DFT results

alpha-quartz SiO2 (P3221), B on Si's site next to Ga on Si's site, charge -1, spin 1/2, about C1 symmetry, nucleus: O with 1 B at 1.44 Å and 1 Si at 1.60 Å, 2.3 Å from the atom with the most spin | r²SCAN on HSE06 geometries (remark: in a test radical the isotropic part was over 25% off the all-electron value) | isotropic hyperfine interaction with the oxygen-17 nucleus: -20.5 MHz | ¹⁷O axial hyperfine parameter b with A∥ = a + 2b: -16.5 MHz
monoclinic HfO2 (P21/c, monoclinic), Ru-on-Hf substitution, charge +1, spin 3/2, about C1 symmetry, nucleus: O with 1 Ru at 1.87 Å and 2 Hf at 2.13 to 2.20 Å, 1.87 Å from the atom with the most spin | DFT-HSE06 | isotropic hyperfine interaction with the oxygen-17 nucleus: -6.06 MHz | ¹⁷O axial hyperfine parameter b with A∥ = a + 2b: 6.77 MHz | oxygen-17 quadrupole coupling constant (QCC): -4.86 MHz | asymmetry parameter η: 0.21 | Voronoi atomic spin population ρ: 0.210 electrons | site-projected net spin of s character (PAW sphere): 0.003 electrons
HfSiO4 (I41/amd), P on Si's site, charge -2, spin 1/2, about C1 symmetry, nucleus: O with 1 Si at 1.66 Å and 2 Hf at 2.06 to 2.30 Å, 2.88 Å from the atom with the most spin | r²SCAN on HSE06 geometries (remark: this charge is never the stable one; in a test radical the isotropic part was over 25% off the all-electron value) | isotropic hyperfine interaction with the oxygen-17 nucleus: -14.6 MHz | ¹⁷O axial hyperfine parameter b with A∥ = a + 2b: -1.91 MHz
monoclinic ZrO2 (P21/c), interstitial O next to interstitial O, charge +1, spin 1/2, about C1 symmetry, nucleus: O with 1 O at 1.36 Å and 3 Zr at 2.22 to 2.83 Å, part of the defect and with the most spin | PBEsol on HSE06 geometries | isotropic hyperfine interaction with the oxygen-17 nucleus: -22.0 MHz | ¹⁷O axial hyperfine parameter b with A∥ = a + 2b: -85.5 MHz | Voronoi atomic spin population ρ: 0.471 electrons
ZnGaInO4 (P2/m, monoclinic), H interstitial complexed with interstitial O, Ga and Zn ordered in rows, charge 0, spin 1/2, about C1 symmetry, nucleus: O with 1 H at 0.97 Å, 1 Ga at 1.86 Å and 2 Zn at 1.97 to 2.20 Å, part of the defect, 2.23 Å from the atom with the most spin | r²SCAN on HSE06 geometries (remark: this charge is never the stable one; in a test radical the isotropic part was over 25% off the all-electron value) | isotropic hyperfine interaction with the oxygen-17 nucleus: -41.8 MHz | ¹⁷O axial hyperfine parameter b with A∥ = a + 2b: -26.6 MHz
α-Al2O3, C-on-Al substitution complexed with the H interstitial, charge -1, spin 1/2, about C1 symmetry, nucleus: O with 1 C at 1.42 Å and 3 Al at 1.93 to 2.02 Å, 1.42 Å from the atom with the most spin | r²SCAN on HSE06 geometries (remark: this charge is never the stable one; in a test radical the isotropic part was over 25% off the all-electron value) | isotropic hyperfine interaction with the oxygen-17 nucleus: -33.3 MHz | ¹⁷O axial hyperfine parameter b with A∥ = a + 2b: -11.7 MHz
beta-Ga2O3, vacancy on the O sublattice, charge +1, spin 1/2, on the O site with 3 Ga at a mean 1.91 Å, about Cs symmetry, nucleus: O with 3 Ga at 1.83 to 1.96 Å, 3.23 Å from the atom with the most spin, mean of 2 alike | DFT-HSE06 (remark: this charge is never the stable one) | isotropic hyperfine interaction with the oxygen-17 nucleus: -12.4 MHz | ¹⁷O axial hyperfine parameter b with A∥ = a + 2b: -1.87 MHz | oxygen-17 quadrupole coupling constant (QCC): 4.83 MHz | asymmetry parameter η: 0.45 | Voronoi atomic spin population ρ: 0.022 electrons | site-projected net spin of s character (PAW sphere): 0.001 electrons
hexagonal GeO2, vacancy on the O sublattice, charge +1, spin 1/2, about C1 symmetry, nucleus: O with 2 Ge at 1.74 Å, 4.43 Å from the atom with the most spin | PBEsol on HSE06 geometries (remark: this charge is never the stable one) | isotropic hyperfine interaction with the oxygen-17 nucleus: -11.0 MHz | ¹⁷O axial hyperfine parameter b with A∥ = a + 2b: -1.29 MHz | oxygen-17 quadrupole coupling constant (QCC): -7.48 MHz | Voronoi atomic spin population ρ: 0.009 electrons
anatase TiO2, Cu-on-Ti substitution, charge 0, spin 3/2, about C2v symmetry, nucleus: O with 2 Ti at 1.90 to 1.94 Å and 1 Cu at 1.99 Å, 1.99 Å from the atom with the most spin, mean of 2 alike | DD-PBE0 on HSE06 geometries (remark: a lower, rearranged state exists) | isotropic hyperfine interaction with the oxygen-17 nucleus: -20.5 MHz | ¹⁷O axial hyperfine parameter b with A∥ = a + 2b: -6.68 MHz | oxygen-17 quadrupole coupling constant (QCC): -3.84 MHz | Voronoi atomic spin population ρ: 0.130 electrons
sinoite (Si2N2O), Sb-on-Si substitution, charge 0, spin 1/2, about C1 symmetry, nucleus: O with 1 Si at 1.64 Å and 1 Sb at 1.98 Å, 1.98 Å from the atom with the most spin | DFT-HSE06 | isotropic hyperfine interaction with the oxygen-17 nucleus: -115 MHz | ¹⁷O axial hyperfine parameter b with A∥ = a + 2b: -37.8 MHz | oxygen-17 quadrupole coupling constant (QCC): 4.39 MHz | asymmetry parameter η: 0.79 | Voronoi atomic spin population ρ: 0.222 electrons | site-projected net spin of s character (PAW sphere): 0.014 electrons
ZrHfO4 (Pc, monoclinic), Cu-on-Hf substitution, polar orthorhombic phase, Hf and Zr in alternate (001) planes, charge 0, spin 3/2, about C1 symmetry, nucleus: O with 1 Cu at 2.01 Å, 1 Hf at 2.04 Å and 1 Zr at 2.16 Å, 2.01 Å from the atom with the most spin | DFT-HSE06 (remark: a lower, rearranged state exists) | isotropic hyperfine interaction with the oxygen-17 nucleus: -21.6 MHz | ¹⁷O axial hyperfine parameter b with A∥ = a + 2b: -9.31 MHz | oxygen-17 quadrupole coupling constant (QCC): -4.39 MHz | asymmetry parameter η: 0.49 | Voronoi atomic spin population ρ: 0.202 electrons | site-projected net spin of s character (PAW sphere): 0.009 electrons
ZnO, Cu-on-Zn substitution complexed with a vacancy on the Zn sublattice, charge -1, spin 1, about Cs symmetry, nucleus: O with 1 Cu at 1.91 Å and 3 Zn at 2.01 to 2.03 Å, 1.91 Å from the atom with the most spin, mean of 2 alike | DFT-HSE06 | isotropic hyperfine interaction with the oxygen-17 nucleus: -26.3 MHz | ¹⁷O axial hyperfine parameter b with A∥ = a + 2b: -17.1 MHz | oxygen-17 quadrupole coupling constant (QCC): -4.05 MHz | asymmetry parameter η: 0.09 | Voronoi atomic spin population ρ: 0.211 electrons | site-projected net spin of s character (PAW sphere): 0.008 electrons